DFT results

MgHgGeSe4 in C2 was studied in optB88-vdW, where its mixing enthalpy with respect to I-4 Hg2GeSe4 and I-4 Mg2GeSe4 equals -2.230 meV atom⁻¹.